First-principles data

GeSi$_{7}$ (Cm), at 2 GPa; DFT (PBEsol); mean atomic volume: 20 Å3/atom
Ca$_{2}$GeO$_{4}$ (P2$_{1}$/c); r2SCAN meta-GGA; ΔH$_{f}$: -2.8 eV atom⁻¹
RhCoNi2 (C2/m); DFT (PBE); mean atomic volume: 12 Å3/atom
Sb$_{4}$SSe$_{2}$Te$_{3}$ (Cm), +1% biaxial strain in the (001) plane; PET-OMAD-S+D3(BJ) (machine-learned potential); strain energy: 0.911 meV atom⁻¹; average in-plane stress (tensile positive): 0.518 GPa